Simulation summary

According to DFT (r2SCAN), orthorhombic Ga2In3Sr3 [Cmcm] has a √⟨v_F²⟩ of 5.45 10⁵ m/s.
At the DFT (r2SCAN) level, orthorhombic Ni6VW [Pmm2] shows a √⟨v_F²⟩ of 2.61 10⁵ m/s, a plasma frequency along the a axis of 3.01 eV, a plasma frequency along the b axis of 4.07 eV and an unscreened plasma frequency along c of 2.39 eV.
At the DFT (r2SCAN) level, Ni4Ge3Si [P21/m] shows a √⟨v_F²⟩ of 6.91 10⁵ m/s, a plasma frequency along the a axis of 5.32 eV, a plasma frequency along the b axis of 5.26 eV and an unscreened plasma frequency along c of 4.63 eV.
At the DFT (r2SCAN) level, rhombohedral Mo2TaTi2 [R-3m] shows a √⟨v_F²⟩ of 3.04 10⁵ m/s, a plasma frequency along the a axis of 3.88 eV, a plasma frequency along the b axis of 3.88 eV and an unscreened plasma frequency along c of 4.12 eV.
At the DFT (r2SCAN) level, filled skutterudite BaRu4Sb12 shows a √⟨v_F²⟩ of 2.73 10⁵ m/s, a plasma frequency along the a axis of 1.55 eV, a plasma frequency along the b axis of 1.55 eV and an unscreened plasma frequency along c of 1.55 eV.
According to DFT (r2SCAN), orthorhombic Ga4MgNi [Cmcm] has a √⟨v_F²⟩ of 8.43 10⁵ m/s, a plasma frequency along the a axis of 6.87 eV, a plasma frequency along the b axis of 4.72 eV and an unscreened plasma frequency along c of 6.07 eV.
According to DFT (r2SCAN), orthorhombic Au2Cd3In [Pmc21] has a √⟨v_F²⟩ of 9.45 10⁵ m/s, a plasma frequency along the a axis of 6.05 eV, a plasma frequency along the b axis of 4.92 eV and an unscreened plasma frequency along c of 5.36 eV.
At the DFT (r2SCAN) level, K2NiF4-type CoO4Sr2 shows a √⟨v_F²⟩ of 3.60 10⁵ m/s, a plasma frequency along the a axis of 3.43 eV, a plasma frequency along the b axis of 3.43 eV and an unscreened plasma frequency along c of 0.42 eV.